formula	space group	case	method	remark	mean Fermi velocity [×10⁵ m/s]
ScCu₂Si₂	I4/mmm	at the r2SCAN equilibrium geometry	r²SCAN	-	7.73
Lu₅Ir₃	P6₃/mcm	at the r2SCAN equilibrium geometry	HSE06	-	4.57
Sc₂Pt₃Si₂	Pbam	r2SCAN-relaxed structure, c < a < b	r2SCAN+SOC	-	3.58
ScNiSi₃	Cmmm	r2SCAN-relaxed structure, c < a < b	HSE06	-	8.27
YCu	Pm-3m	r2SCAN structure	r2SCAN+SOC	-	6.58
PdTl₂	I4/mcm	at the r2SCAN equilibrium geometry	PBEsol	-	7.81
face-centered cubic K	-	at the r2SCAN equilibrium geometry	PBEsol	-	7.88
PtTl₂	I4/mcm	at the r2SCAN equilibrium geometry	HSE06	-	9.76
TaOsTe₄	Pmn2₁	r2SCAN-relaxed structure, a < b < c	r2SCAN+SOC	without dispersion, so weakly bound layers or chains may lie too far apart	2.86
A15 V3Ir	Pm-3n	r2SCAN structure	LAK	-	4.66
H-phase Ti₂AlN	-	at the r2SCAN equilibrium geometry	HSE06	-	5.33
ScRh3C	Pm-3m	r2SCAN structure	PBEsol	its Fermi surface is small, so slight doping could change this greatly	2.90